Within HSE06, monoclinic Bi2RbNaS4 [C2] is found to have a mean atomic volume of 30.0 Å³ per atom.

In2Ni3Se2 shandite (external pressure of 4 GPa) was studied in SevenNet-0 (machine-learned potential) (remark: without LO-TO splitting), where its maximum zone-center phonon frequency (no LO-TO splitting) equals 332 cm-1.

Within MACE-MPA-0 (machine-learned potential), tetragonal IrRuHfSi2 [I-4m2] is found to have a c44 of 58.75 GPa, a ν_VRH of 0.342, a vL (polycrystal) of 5.492 km/s, a polycrystalline shear wave velocity of 2.691 km/s and a Debye temperature from elastic wave velocities of 360.1 K.

Within r2SCAN, cubic Au7Ge [Fm-3m] (remark: without LO-TO splitting) is found to have a maximum zone-center phonon frequency (no LO-TO splitting) of 142 cm-1.

Within LDA, trigonal TaNbS3Se [P3m1] is found to have a calculated band-gap energy of 0.00 eV.

orthorhombic ordered Sn0.375Si0.125Ge0.5 [Amm2] (+1% biaxial strain in (100), no Poisson relaxation) was studied in GFN1-xTB (tight binding), where its lowest Γ-point phonon frequency excluding acoustic modes (imaginary reported as negative) equals 37.04 cm-1.

Within TM, RbKPtC2 [P3m1] is found to have a mean atomic volume of 24.6 Å³ per atom.

Within LAK, Mg6CuZn [I4/mmm] is found to have a DOS within ~0.2 eV of EF of 0.330 states/eV per atom.